HSE06 with spin–orbit coupling predicts that holes in CaBi2Ta2O9 (Cmc2_1, No. 36) has a 300 K Seebeck coefficient when doped to 1e+18 carriers per cubic centimeter of 724 uV/K, a 300 K Seebeck coefficient when doped to 1e+19 carriers per cubic centimeter of 526 uV/K, a 300 K Seebeck coefficient when doped to 1e+20 carriers per cubic centimeter of 330 uV/K and a 300 K Seebeck coefficient when doped to 1e+21 carriers per cubic centimeter of 158 uV/K. r2SCAN+rVV10 predicts that ordered Hg0.5Cd0.5Te (R3m, No. 160) has an average linear thermal expansivity at T = 300 K of 4.1 ppm/°C, a mean CLTE, 300 K to 1000 K of 4.4 ppm/°C, a direction-averaged linear thermal expansivity at 300 K from a full quasi-harmonic calculation of 4.4 ppm/°C, a mean Gruneisen coefficient γ(300 K) of 0.45, a thermal pressure slope α_V·K_T at 300 K of 0.53 MPa/K and a zero-point volume expansion of 0.26 % of volume. r2SCAN with spin–orbit coupling gives electrons in La2Si2O7 (C2/m, No. 12) a 300 K Seebeck coefficient when doped to 1e+18 carriers per cubic centimeter of -449 uV/K, a 300 K Seebeck coefficient when doped to 1e+19 carriers per cubic centimeter of -255 uV/K, a 300 K Seebeck coefficient when doped to 1e+20 carriers per cubic centimeter of -95 uV/K and a 300 K Seebeck coefficient when doped to 1e+21 carriers per cubic centimeter of -33 uV/K. r2SCAN+rVV10 gives LuOBr (P4/nmm, No. 129) (remark: without LO-TO splitting) a highest Γ-point phonon frequency of 585 cm⁻¹.